Relaxed structures from a DFT study of O3 adsorbed on Ru(10-15) precovered with 1.2 dmpd per nm²

They can include metastable forms and reference structures, such as a clean host or a free molecule. Learned potentials proposed many of the starting structures, and made any amorphous part.

A slab (C14H22O3Ru100), relaxed in rev-vdW-DF2 with the first 50 atoms held:
139
Lattice="14.2115 0 0 -6.4626 11.9131 0 0 0 25" pbc="T T F"
Ru 7.378 0.919 6
Ru 6.086 3.301 6
Ru 4.793 5.684 6
Ru 3.501 8.067 6
Ru 2.208 10.449 6
Ru 0.273 0.148 6.134
Ru -1.02 2.53 6.134
Ru -2.312 4.913 6.134
Ru -3.605 7.296 6.134
Ru -4.897 9.678 6.134
Ru 4.793 1.058 6.803
Ru 3.501 3.441 6.803
Ru 2.208 5.824 6.803
Ru 0.916 8.206 6.803
Ru -0.377 10.589 6.803
Ru 11.899 0.287 6.937
Ru 10.607 2.67 6.937
Ru 9.314 5.053 6.937
Ru 8.022 7.435 6.937
Ru 6.729 9.818 6.937
Ru 2.208 1.198 7.607
Ru 0.916 3.581 7.607
Ru -0.377 5.963 7.607
Ru -1.669 8.346 7.607
Ru -2.962 10.729 7.607
Ru 9.314 0.427 7.741
Ru 8.022 2.81 7.741
Ru 6.729 5.192 7.741
Ru 5.437 7.575 7.741
Ru 4.144 9.957 7.741
Ru -0.377 1.338 8.411
Ru -1.669 3.72 8.411
Ru -2.962 6.103 8.411
Ru -4.254 8.485 8.411
Ru -5.547 10.868 8.411
Ru 6.729 0.567 8.544
Ru 5.437 2.949 8.544
Ru 4.144 5.332 8.544
Ru 2.852 7.714 8.544
Ru 1.559 10.097 8.544
Ru 11.25 1.477 9.214
Ru 9.957 3.86 9.214
Ru 8.665 6.242 9.214
Ru 7.372 8.625 9.214
Ru 6.08 11.008 9.214
Ru 4.144 0.706 9.348
Ru 2.852 3.089 9.348
Ru 1.559 5.471 9.348
Ru 0.267 7.854 9.348
Ru -1.026 10.237 9.348
Ru 8.667 1.624 10.019
Ru 7.378 4.005 10.014
Ru 6.086 6.384 10.014
Ru 4.794 8.764 10.018
Ru 3.506 11.154 10.023
Ru 1.564 0.848 10.127
Ru 0.273 3.229 10.127
Ru -1.017 5.607 10.118
Ru -2.31 7.997 10.113
Ru -3.608 10.384 10.118
Ru 6.08 1.759 10.794
Ru 4.786 4.14 10.796
Ru 3.496 6.523 10.793
Ru 2.202 8.911 10.772
Ru 0.913 11.286 10.772
Ru 11.884 3.375 10.943
Ru 10.601 5.75 10.945
Ru 9.308 8.134 10.945
Ru 8.017 10.506 10.942
Ru 13.192 0.99 10.951
Ru 0.89 6.643 11.617
Ru -0.389 9.042 11.629
Ru -1.702 11.421 11.617
Ru 10.591 1.122 11.719
Ru 3.478 1.884 11.656
Ru 9.302 3.506 11.721
Ru 2.182 4.274 11.656
Ru 8.018 5.891 11.71
Ru 6.717 8.269 11.72
Ru 5.422 10.649 11.718
Ru 0.887 2.026 12.343
Ru -0.429 4.4 12.35
Ru -1.68 6.792 12.321
Ru -2.981 9.187 12.321
Ru -4.303 11.541 12.349
Ru 7.985 1.258 12.46
Ru 6.671 3.616 12.478
Ru 5.374 6.005 12.478
Ru 4.115 8.393 12.46
Ru 2.834 10.789 12.453
Ru 12.579 2.194 13.147
Ru 11.29 4.619 13.144
Ru 10.058 7 13.129
Ru 8.728 9.327 13.142
Ru 7.407 11.734 13.149
Ru 4.193 3.816 13.231
Ru 5.468 1.441 13.257
Ru 2.897 6.181 13.258
Ru 1.595 8.562 13.291
Ru 0.292 10.964 13.291
H 9.365 4.006 14.929
H 7.143 8.018 14.893
O 12.204 1.82 14.993
H 8.451 6.123 15.013
O 6.87 11.615 14.986
C 10.389 4.375 15.072
C 9.409 6.654 15.116
C 7.994 8.691 15.055
C 1.87 7.473 15.174
H 3.848 10.238 15.239
C -0.483 11.779 15.172
H 9.372 0.044 15.253
C 10.566 5.79 15.277
C 9.286 8.095 15.274
C 0.93 9.756 15.312
H 0.889 7.047 15.411
C 2.104 8.897 15.361
H -1.373 11.182 15.402
C 0.84 11.207 15.363
H 5.871 0.928 15.48
H 2.708 6.811 15.48
H -1.915 7.119 15.55
H -0.023 9.234 15.468
H 8.137 1.263 15.57
H 11.042 3.691 15.626
H 4.214 8.541 15.556
H -2.889 8.871 15.569
H 7.75 9.606 15.605
O 12.524 0.634 15.717
C 8.425 0.22 15.776
C 3.49 9.344 15.765
H -1.625 5.411 15.919
H -4.195 10.009 15.937
C -2.368 6.217 15.978
C -3.898 8.953 15.99
H 3.521 9.555 16.849
H 8.615 0.128 16.86
H -2.58 6.413 17.044
H -3.85 8.662 17.054

A slab (C14H22O3Ru100), relaxed in rev-vdW-DF2 with the first 50 atoms held:
139
Lattice="14.2115 0 0 -6.4626 11.9131 0 0 0 25" pbc="T T F"
Ru 7.378 0.919 6
Ru 6.086 3.301 6
Ru 4.793 5.684 6
Ru 3.501 8.067 6
Ru 2.208 10.449 6
Ru 0.273 0.148 6.134
Ru -1.02 2.53 6.134
Ru -2.312 4.913 6.134
Ru -3.605 7.296 6.134
Ru -4.897 9.678 6.134
Ru 4.793 1.058 6.803
Ru 3.501 3.441 6.803
Ru 2.208 5.824 6.803
Ru 0.916 8.206 6.803
Ru -0.377 10.589 6.803
Ru 11.899 0.287 6.937
Ru 10.607 2.67 6.937
Ru 9.314 5.053 6.937
Ru 8.022 7.435 6.937
Ru 6.729 9.818 6.937
Ru 2.208 1.198 7.607
Ru 0.916 3.581 7.607
Ru -0.377 5.963 7.607
Ru -1.669 8.346 7.607
Ru -2.962 10.729 7.607
Ru 9.314 0.427 7.741
Ru 8.022 2.81 7.741
Ru 6.729 5.192 7.741
Ru 5.437 7.575 7.741
Ru 4.144 9.957 7.741
Ru -0.377 1.338 8.411
Ru -1.669 3.72 8.411
Ru -2.962 6.103 8.411
Ru -4.254 8.485 8.411
Ru -5.547 10.868 8.411
Ru 6.729 0.567 8.544
Ru 5.437 2.949 8.544
Ru 4.144 5.332 8.544
Ru 2.852 7.714 8.544
Ru 1.559 10.097 8.544
Ru 11.25 1.477 9.214
Ru 9.957 3.86 9.214
Ru 8.665 6.242 9.214
Ru 7.372 8.625 9.214
Ru 6.08 11.008 9.214
Ru 4.144 0.706 9.348
Ru 2.852 3.089 9.348
Ru 1.559 5.471 9.348
Ru 0.267 7.854 9.348
Ru -1.026 10.237 9.348
Ru 8.671 1.622 10.015
Ru 7.378 4.003 10.014
Ru 6.086 6.381 10.02
Ru 4.796 8.769 10.019
Ru 3.5 11.155 10.024
Ru 1.566 0.845 10.126
Ru 0.267 3.228 10.123
Ru -1.014 5.607 10.118
Ru -2.312 7.994 10.112
Ru -3.605 10.389 10.12
Ru 6.082 1.76 10.792
Ru 4.784 4.139 10.797
Ru 3.496 6.531 10.77
Ru 2.207 8.903 10.772
Ru 0.908 11.29 10.797
Ru 11.885 3.375 10.941
Ru 10.602 5.745 10.945
Ru 9.308 8.13 10.943
Ru 8.018 10.507 10.941
Ru 13.186 0.991 10.951
Ru 2.172 4.261 11.619
Ru 0.901 6.653 11.63
Ru -0.405 9.039 11.612
Ru 10.594 1.125 11.724
Ru 3.475 1.889 11.656
Ru 9.305 3.506 11.717
Ru 8.013 5.889 11.713
Ru 6.714 8.268 11.719
Ru 5.423 10.647 11.72
Ru -1.685 11.422 11.652
Ru 0.891 2.022 12.337
Ru -0.425 4.402 12.344
Ru -1.683 6.794 12.321
Ru -2.986 9.188 12.322
Ru -4.302 11.54 12.351
Ru 7.967 1.234 12.476
Ru 6.663 3.627 12.478
Ru 5.401 6.006 12.466
Ru 4.128 8.409 12.454
Ru 2.813 10.787 12.464
Ru 12.588 2.199 13.149
Ru 11.287 4.613 13.144
Ru 10.061 6.997 13.128
Ru 8.737 9.33 13.142
Ru 5.487 1.435 13.228
Ru 7.406 11.732 13.15
Ru 4.184 3.798 13.258
Ru 2.882 6.177 13.291
Ru 1.577 8.578 13.289
Ru 0.296 10.975 13.261
H 9.304 3.993 14.875
O 12.318 1.867 15.025
C 10.336 4.322 15.046
H 8.463 6.138 15.022
H 7.224 8.073 14.968
O 6.937 11.639 15.002
C 9.44 6.635 15.122
C 8.099 8.722 15.093
C 3.066 5.066 15.168
C 0.785 9.415 15.156
H 4.166 9.555 15.233
C 10.565 5.724 15.274
C 2.156 7.366 15.309
C 9.373 8.076 15.284
H 2.071 4.647 15.351
C 3.31 6.482 15.385
H 1.188 6.862 15.43
H 5.043 7.819 15.381
H -0.114 8.832 15.389
C 2.096 8.818 15.366
H 3.882 4.387 15.494
H -2.767 8.778 15.516
H 0.694 10.479 15.467
H 10.957 3.603 15.59
H 5.409 6.106 15.634
H -1.865 6.975 15.585
H 7.903 9.646 15.648
H 2.953 10.776 15.607
O 12.727 0.746 15.779
C 3.232 9.726 15.784
H -1.655 5.253 15.943
C 4.681 6.902 15.857
H -4.018 9.965 15.914
C -2.363 6.09 15.998
C -3.76 8.898 15.965
H 3.443 9.608 16.861
H 4.675 7.064 16.95
H -3.692 8.61 17.029
H -2.583 6.287 17.062

A slab (C14H22O3Ru100), relaxed in rev-vdW-DF2 with the first 50 atoms held:
139
Lattice="14.2115 0 0 -6.4626 11.9131 0 0 0 25" pbc="T T F"
Ru 7.378 0.919 6
Ru 6.086 3.301 6
Ru 4.793 5.684 6
Ru 3.501 8.067 6
Ru 2.208 10.449 6
Ru 0.273 0.148 6.134
Ru -1.02 2.53 6.134
Ru -2.312 4.913 6.134
Ru -3.605 7.296 6.134
Ru -4.897 9.678 6.134
Ru 4.793 1.058 6.803
Ru 3.501 3.441 6.803
Ru 2.208 5.824 6.803
Ru 0.916 8.206 6.803
Ru -0.377 10.589 6.803
Ru 11.899 0.287 6.937
Ru 10.607 2.67 6.937
Ru 9.314 5.053 6.937
Ru 8.022 7.435 6.937
Ru 6.729 9.818 6.937
Ru 2.208 1.198 7.607
Ru 0.916 3.581 7.607
Ru -0.377 5.963 7.607
Ru -1.669 8.346 7.607
Ru -2.962 10.729 7.607
Ru 9.314 0.427 7.741
Ru 8.022 2.81 7.741
Ru 6.729 5.192 7.741
Ru 5.437 7.575 7.741
Ru 4.144 9.957 7.741
Ru -0.377 1.338 8.411
Ru -1.669 3.72 8.411
Ru -2.962 6.103 8.411
Ru -4.254 8.485 8.411
Ru -5.547 10.868 8.411
Ru 6.729 0.567 8.544
Ru 5.437 2.949 8.544
Ru 4.144 5.332 8.544
Ru 2.852 7.714 8.544
Ru 1.559 10.097 8.544
Ru 11.25 1.477 9.214
Ru 9.957 3.86 9.214
Ru 8.665 6.242 9.214
Ru 7.372 8.625 9.214
Ru 6.08 11.008 9.214
Ru 4.144 0.706 9.348
Ru 2.852 3.089 9.348
Ru 1.559 5.471 9.348
Ru 0.267 7.854 9.348
Ru -1.026 10.237 9.348
Ru 8.655 1.623 10.011
Ru 7.401 4.005 10.042
Ru 6.09 6.381 10.017
Ru 4.795 8.764 10.02
Ru 3.51 11.155 10.03
Ru 1.566 0.846 10.123
Ru 0.278 3.233 10.123
Ru -1.019 5.617 10.122
Ru -2.32 8 10.115
Ru -3.61 10.378 10.123
Ru 6.074 1.759 10.793
Ru 4.788 4.138 10.795
Ru 3.498 6.525 10.792
Ru 2.203 8.909 10.773
Ru 0.906 11.28 10.774
Ru 11.886 3.367 10.92
Ru 10.607 5.749 10.948
Ru 13.183 0.996 10.957
Ru 9.298 8.125 10.953
Ru 7.996 10.519 10.96
Ru 0.881 6.636 11.622
Ru -0.396 9.041 11.63
Ru -1.707 11.419 11.615
Ru 10.556 1.102 11.704
Ru 3.471 1.88 11.661
Ru 2.176 4.272 11.661
Ru 7.992 5.889 11.726
Ru 6.704 8.258 11.714
Ru 5.416 10.635 11.711
Ru 9.296 3.466 11.778
Ru 0.92 2.039 12.317
Ru -0.417 4.405 12.33
Ru -1.65 6.832 12.31
Ru -2.967 9.192 12.327
Ru -4.291 11.559 12.336
Ru 7.955 1.231 12.457
Ru 6.649 3.61 12.485
Ru 5.372 6.001 12.481
Ru 4.107 8.387 12.465
Ru 2.819 10.77 12.456
Ru 12.476 2.171 13.145
Ru 11.29 4.575 13.105
Ru 4.181 3.812 13.234
Ru 10.067 6.949 13.155
Ru 8.723 9.381 13.174
Ru 7.396 11.783 13.158
Ru 5.451 1.434 13.263
Ru 2.887 6.176 13.257
Ru 1.587 8.554 13.295
Ru 0.279 10.954 13.297
O 10.55 2.825 13.615
O 12.686 0.74 14.576
C 10.122 5.728 15.01
H 9.124 5.292 15.127
H 6.85 9.315 15.127
C 7.732 9.963 15.103
H 8.209 7.429 15.177
C 1.819 7.466 15.175
C 9.162 7.971 15.159
C -0.432 11.824 15.183
H 2.979 11.906 15.19
H 10.935 5.053 15.34
C 10.336 7.13 15.285
H -2.152 8.47 15.333
C 9.036 9.405 15.323
C 0.934 9.77 15.317
H -3.153 10.216 15.287
H 3.873 10.178 15.31
O 11.828 0.175 15.422
H 0.824 7.06 15.389
C 2.086 8.881 15.374
C 0.883 11.224 15.352
H 5.963 0.984 15.468
H 8.245 1.26 15.465
H 2.636 6.78 15.486
H -0.03 9.274 15.485
H 7.546 10.958 15.518
H -1.324 11.259 15.469
H 4.176 8.463 15.613
C 8.5 0.215 15.707
H -1.8 6.768 15.674
C -2.538 7.57 15.829
C 3.473 9.288 15.81
H -4.408 11.353 15.796
C -4.086 10.303 15.859
H 8.704 0.164 16.792
H -2.607 7.772 16.913
H 3.482 9.487 16.897
H -3.87 10.068 16.915

A slab (C14H22O3Ru100), relaxed in rev-vdW-DF2 with the first 50 atoms held:
139
Lattice="14.2115 0 0 -6.4626 11.9131 0 0 0 25" pbc="T T F"
Ru 7.378 0.919 6
Ru 6.086 3.301 6
Ru 4.793 5.684 6
Ru 3.501 8.067 6
Ru 2.208 10.449 6
Ru 0.273 0.148 6.134
Ru -1.02 2.53 6.134
Ru -2.312 4.913 6.134
Ru -3.605 7.296 6.134
Ru -4.897 9.678 6.134
Ru 4.793 1.058 6.803
Ru 3.501 3.441 6.803
Ru 2.208 5.824 6.803
Ru 0.916 8.206 6.803
Ru -0.377 10.589 6.803
Ru 11.899 0.287 6.937
Ru 10.607 2.67 6.937
Ru 9.314 5.053 6.937
Ru 8.022 7.435 6.937
Ru 6.729 9.818 6.937
Ru 2.208 1.198 7.607
Ru 0.916 3.581 7.607
Ru -0.377 5.963 7.607
Ru -1.669 8.346 7.607
Ru -2.962 10.729 7.607
Ru 9.314 0.427 7.741
Ru 8.022 2.81 7.741
Ru 6.729 5.192 7.741
Ru 5.437 7.575 7.741
Ru 4.144 9.957 7.741
Ru -0.377 1.338 8.411
Ru -1.669 3.72 8.411
Ru -2.962 6.103 8.411
Ru -4.254 8.485 8.411
Ru -5.547 10.868 8.411
Ru 6.729 0.567 8.544
Ru 5.437 2.949 8.544
Ru 4.144 5.332 8.544
Ru 2.852 7.714 8.544
Ru 1.559 10.097 8.544
Ru 11.25 1.477 9.214
Ru 9.957 3.86 9.214
Ru 8.665 6.242 9.214
Ru 7.372 8.625 9.214
Ru 6.08 11.008 9.214
Ru 4.144 0.706 9.348
Ru 2.852 3.089 9.348
Ru 1.559 5.471 9.348
Ru 0.267 7.854 9.348
Ru -1.026 10.237 9.348
Ru 8.672 1.622 10.02
Ru 7.37 4 10.025
Ru 6.08 6.389 10.028
Ru 4.795 8.769 10.017
Ru 3.499 11.151 10.027
Ru 1.562 0.846 10.123
Ru 0.271 3.226 10.118
Ru -1.024 5.611 10.114
Ru -2.317 7.993 10.114
Ru -3.6 10.382 10.124
Ru 6.093 1.765 10.795
Ru 4.785 4.13 10.777
Ru 3.497 6.516 10.829
Ru 2.197 8.912 10.796
Ru 0.912 11.293 10.78
Ru 13.175 0.98 10.947
Ru 11.894 3.359 10.937
Ru 10.596 5.745 10.925
Ru 9.306 8.136 10.934
Ru 8.004 10.514 10.95
Ru 2.167 4.262 11.611
Ru 0.88 6.649 11.608
Ru -0.411 9.033 11.633
Ru -1.683 11.422 11.647
Ru 10.577 1.115 11.727
Ru 3.453 1.889 11.651
Ru 9.269 3.498 11.718
Ru 8.019 5.89 11.688
Ru 6.684 8.248 11.744
Ru 5.406 10.643 11.748
Ru 0.863 2.016 12.343
Ru -0.394 4.41 12.309
Ru -1.671 6.795 12.313
Ru -2.981 9.189 12.319
Ru -4.304 11.537 12.344
Ru 7.994 1.267 12.468
Ru 6.793 3.599 12.512
Ru 5.437 6.112 12.519
Ru 4.151 8.398 12.463
Ru 2.823 10.771 12.478
Ru 12.577 2.209 13.115
Ru 11.323 4.577 13.138
Ru 10.015 6.999 13.134
Ru 8.706 9.336 13.111
Ru 7.416 11.731 13.092
Ru 5.403 1.425 13.309
Ru 4.073 3.753 13.335
Ru 2.803 6.157 13.336
Ru 1.553 8.598 13.299
Ru 0.331 10.936 13.322
O 5.852 4.721 13.856
O 3.046 4.752 14.585
O 1.886 7.309 14.6
C 11.422 3.394 14.997
C 9.009 7.64 14.977
H 8.12 7.011 15.098
H 8.799 0.99 15.176
H 3.583 1.259 15.235
C 4.388 2.002 15.212
H 10.429 2.963 15.168
H 9.501 5.105 15.194
C 10.453 5.649 15.155
H -0.827 6.142 15.228
C 5.996 0.184 15.31
H 12.247 2.72 15.324
C -2.575 4.809 15.256
C 10.325 7.094 15.261
H -1.842 7.857 15.334
H 8.841 8.689 15.314
C 0.678 9.946 15.304
C 0.783 11.378 15.394
H -1.359 11.467 15.412
C 5.745 1.599 15.456
H 2.924 11.27 15.519
H 7.68 2.626 15.56
H 4.084 2.981 15.598
H -0.484 4.458 15.616
H -3.108 9.057 15.641
H 1.558 9.383 15.629
H -0.271 9.465 15.561
C 8.582 0.074 15.744
C -1.222 5.263 15.754
C -2.818 8.009 15.81
H 6.279 3.605 16.006
C 6.706 2.595 16.062
H 8.627 0.315 16.821
H -1.269 5.502 16.831
H -2.698 7.851 16.896
H 6.875 2.347 17.124

A slab (C14H22O3Ru100), relaxed in rev-vdW-DF2 with the first 50 atoms held:
139
Lattice="14.2115 0 0 -6.4626 11.9131 0 0 0 27.5" pbc="T T F"
Ru 7.378 0.919 6
Ru 6.086 3.301 6
Ru 4.793 5.684 6
Ru 3.501 8.067 6
Ru 2.208 10.449 6
Ru 0.273 0.148 6.134
Ru -1.02 2.53 6.134
Ru -2.312 4.913 6.134
Ru -3.605 7.296 6.134
Ru -4.897 9.678 6.134
Ru 4.793 1.058 6.803
Ru 3.501 3.441 6.803
Ru 2.208 5.824 6.803
Ru 0.916 8.206 6.803
Ru -0.377 10.589 6.803
Ru 11.899 0.287 6.937
Ru 10.607 2.67 6.937
Ru 9.314 5.053 6.937
Ru 8.022 7.435 6.937
Ru 6.729 9.818 6.937
Ru 2.208 1.198 7.607
Ru 0.916 3.581 7.607
Ru -0.377 5.963 7.607
Ru -1.669 8.346 7.607
Ru -2.962 10.729 7.607
Ru 9.314 0.427 7.741
Ru 8.022 2.81 7.741
Ru 6.729 5.192 7.741
Ru 5.437 7.575 7.741
Ru 4.144 9.957 7.741
Ru -0.377 1.338 8.41
Ru -1.669 3.72 8.41
Ru -2.962 6.103 8.41
Ru -4.254 8.485 8.41
Ru -5.547 10.868 8.41
Ru 6.729 0.567 8.544
Ru 5.437 2.949 8.544
Ru 4.144 5.332 8.544
Ru 2.852 7.714 8.544
Ru 1.559 10.097 8.544
Ru 11.25 1.477 9.214
Ru 9.957 3.86 9.214
Ru 8.665 6.242 9.214
Ru 7.372 8.625 9.214
Ru 6.08 11.008 9.214
Ru 4.144 0.706 9.348
Ru 2.852 3.089 9.348
Ru 1.559 5.471 9.348
Ru 0.267 7.854 9.348
Ru -1.026 10.237 9.348
Ru 8.67 1.624 10.021
Ru 7.38 4.004 10.017
Ru 6.083 6.384 10.013
Ru 4.795 8.766 10.022
Ru 3.505 11.154 10.022
Ru 1.567 0.851 10.12
Ru 0.275 3.231 10.123
Ru -1.022 5.613 10.117
Ru -2.314 7.997 10.116
Ru -3.606 10.374 10.116
Ru 6.075 1.759 10.798
Ru 4.784 4.14 10.796
Ru 3.493 6.521 10.796
Ru 2.2 8.908 10.775
Ru 0.911 11.284 10.773
Ru 10.596 5.744 10.94
Ru 9.299 8.128 10.932
Ru 8.006 10.513 10.939
Ru 13.174 0.98 10.95
Ru 11.879 3.361 10.95
Ru 0.882 6.641 11.623
Ru -0.395 9.034 11.634
Ru -1.706 11.418 11.618
Ru 10.577 1.112 11.744
Ru 3.478 1.887 11.659
Ru 9.285 3.497 11.735
Ru 2.185 4.27 11.657
Ru 7.994 5.883 11.715
Ru 6.702 8.255 11.717
Ru 5.405 10.641 11.734
Ru 0.867 2.011 12.346
Ru -0.429 4.397 12.343
Ru -1.682 6.793 12.318
Ru -2.959 9.191 12.319
Ru -4.279 11.564 12.321
Ru 7.98 1.258 12.461
Ru 6.669 3.614 12.479
Ru 5.372 6.007 12.48
Ru 4.104 8.39 12.465
Ru 2.83 10.783 12.456
Ru 12.585 2.202 13.092
Ru 11.289 4.594 13.117
Ru 10.034 6.96 13.14
Ru 8.718 9.38 13.141
Ru 7.41 11.72 13.114
Ru 4.191 3.814 13.233
Ru 5.463 1.439 13.264
Ru 2.888 6.18 13.254
Ru 1.589 8.552 13.301
Ru 0.282 10.958 13.295
C 10.058 5.748 14.981
C 7.7 10.022 14.987
H 9.057 5.319 15.093
H 8.147 7.478 15.144
H 6.803 9.401 15.082
C 1.756 7.447 15.182
C 9.107 8.01 15.151
C -0.44 11.828 15.18
H 2.955 11.861 15.215
H 10.866 5.06 15.322
C 10.274 7.152 15.28
H -2.192 8.459 15.296
C 8.999 9.452 15.288
C 0.894 9.757 15.32
H -3.175 10.217 15.337
H 7.543 11.067 15.335
H 0.749 7.055 15.364
C 2.034 8.855 15.397
H 3.833 10.117 15.383
C 0.863 11.21 15.361
H 5.966 0.987 15.472
H 8.245 1.232 15.522
H 2.552 6.746 15.507
H -0.078 9.276 15.481
H -1.338 11.269 15.462
C 8.487 0.181 15.747
H -1.877 6.772 15.734
H 4.108 8.403 15.723
C -2.604 7.592 15.831
H -4.428 11.395 15.752
C 3.411 9.24 15.886
C -4.134 10.341 15.857
H 8.677 0.099 16.831
H -2.683 7.865 16.897
H -3.971 10.123 16.927
H 3.375 9.447 16.97
O -0.895 9.417 18.436
O -2.829 9.289 19.524
O -1.544 9.481 19.57

A slab (C14H22O3Ru100), relaxed in rev-vdW-DF2 with the first 50 atoms held:
139
Lattice="14.2115 0 0 -6.4626 11.9131 0 0 0 27.5" pbc="T T F"
Ru 7.378 0.919 6
Ru 6.086 3.301 6
Ru 4.793 5.684 6
Ru 3.501 8.067 6
Ru 2.208 10.449 6
Ru 0.273 0.148 6.134
Ru -1.02 2.53 6.134
Ru -2.312 4.913 6.134
Ru -3.605 7.296 6.134
Ru -4.897 9.678 6.134
Ru 4.793 1.058 6.803
Ru 3.501 3.441 6.803
Ru 2.208 5.824 6.803
Ru 0.916 8.206 6.803
Ru -0.377 10.589 6.803
Ru 11.899 0.287 6.937
Ru 10.607 2.67 6.937
Ru 9.314 5.053 6.937
Ru 8.022 7.435 6.937
Ru 6.729 9.818 6.937
Ru 2.208 1.198 7.607
Ru 0.916 3.581 7.607
Ru -0.377 5.963 7.607
Ru -1.669 8.346 7.607
Ru -2.962 10.729 7.607
Ru 9.314 0.427 7.741
Ru 8.022 2.81 7.741
Ru 6.729 5.192 7.741
Ru 5.437 7.575 7.741
Ru 4.144 9.957 7.741
Ru -0.377 1.338 8.41
Ru -1.669 3.72 8.41
Ru -2.962 6.103 8.41
Ru -4.254 8.485 8.41
Ru -5.547 10.868 8.41
Ru 6.729 0.567 8.544
Ru 5.437 2.949 8.544
Ru 4.144 5.332 8.544
Ru 2.852 7.714 8.544
Ru 1.559 10.097 8.544
Ru 11.25 1.477 9.214
Ru 9.957 3.86 9.214
Ru 8.665 6.242 9.214
Ru 7.372 8.625 9.214
Ru 6.08 11.008 9.214
Ru 4.144 0.706 9.348
Ru 2.852 3.089 9.348
Ru 1.559 5.471 9.348
Ru 0.267 7.854 9.348
Ru -1.026 10.237 9.348
Ru 8.67 1.624 10.022
Ru 7.379 4.004 10.016
Ru 6.083 6.384 10.013
Ru 4.794 8.766 10.022
Ru 3.506 11.154 10.022
Ru 1.567 0.851 10.12
Ru 0.275 3.231 10.123
Ru -1.022 5.612 10.117
Ru -2.315 7.997 10.116
Ru -3.607 10.374 10.116
Ru 6.076 1.759 10.798
Ru 4.785 4.14 10.796
Ru 3.491 6.521 10.797
Ru 2.2 8.909 10.774
Ru 0.912 11.285 10.774
Ru 11.879 3.361 10.949
Ru 10.595 5.744 10.94
Ru 9.298 8.127 10.933
Ru 8.005 10.513 10.94
Ru 13.173 0.98 10.95
Ru 0.882 6.64 11.623
Ru -0.395 9.035 11.634
Ru -1.705 11.418 11.619
Ru 10.578 1.112 11.744
Ru 3.478 1.886 11.659
Ru 9.284 3.497 11.735
Ru 2.184 4.273 11.658
Ru 7.993 5.883 11.714
Ru 6.701 8.255 11.717
Ru 5.405 10.64 11.733
Ru 0.867 2.011 12.346
Ru -0.429 4.396 12.343
Ru -1.682 6.793 12.317
Ru -2.959 9.191 12.319
Ru -4.279 11.565 12.32
Ru 7.981 1.258 12.462
Ru 6.669 3.615 12.479
Ru 5.37 6.007 12.481
Ru 4.103 8.388 12.467
Ru 2.83 10.785 12.456
Ru 12.584 2.201 13.092
Ru 11.286 4.592 13.115
Ru 10.033 6.96 13.141
Ru 8.719 9.379 13.14
Ru 7.411 11.72 13.114
Ru 4.191 3.814 13.232
Ru 5.462 1.44 13.266
Ru 2.887 6.182 13.26
Ru 1.587 8.556 13.298
Ru 0.285 10.958 13.297
C 10.053 5.747 14.983
C 7.715 10.037 14.989
H 9.05 5.323 15.095
H 6.814 9.424 15.1
C 1.767 7.47 15.188
H 8.151 7.489 15.157
C 9.114 8.015 15.152
C -0.452 11.836 15.171
H 10.855 5.054 15.325
C 10.276 7.15 15.279
H -2.18 8.451 15.313
C 9.014 9.46 15.28
C 0.889 9.773 15.324
H 3.831 10.142 15.343
H -3.15 10.196 15.319
H 7.569 11.085 15.334
H 2.941 11.886 15.267
H 0.763 7.071 15.372
C 2.034 8.879 15.396
C 0.85 11.223 15.368
H -1.352 11.277 15.444
H 5.95 0.996 15.461
H 2.571 6.776 15.511
H -0.077 9.284 15.492
H 8.218 1.25 15.561
H -1.872 6.756 15.716
H 4.108 8.44 15.735
H -4.384 11.402 15.708
C 8.461 0.198 15.78
C -2.596 7.577 15.831
C -4.107 10.345 15.833
C 3.409 9.28 15.874
H 8.623 0.099 16.868
H -2.669 7.824 16.903
H -3.95 10.148 16.907
H 3.361 9.521 16.95
O -0.901 9.293 18.279
O 1.128 10.056 18.779
O -0.082 9.779 19.178
